ZrTiGe2O8 (space group P2), neutral vacant Ge site (site 2 of 2), simulation box of 24 atoms by mBJ => calculated energy gap between occupied and unoccupied states 0.830 eV
KNa2Sb (potassium sodium antimonide) (space group Fm-3m), (110) surface, film thickness 13.6 Å by HISS (remark: doubtful: it includes the strain energy of another functional's geometry) => surface formation energy 0.41 J/m²
CaCrMoO6 (space group Cm) by r2SCAN => volumetric mass density 3.586 g/cm3, mean nearest-neighbour distance 1.826 Å, cell length a 10.22 Å, b-axis lattice constant 3.805 Å, c 7.004 Å, ∠(a, c) of the conventional cell 105.1 deg
In3GaP2Sb2 (space group Amm2) by HSE06 => atomic volume 28.6 Å³ per atom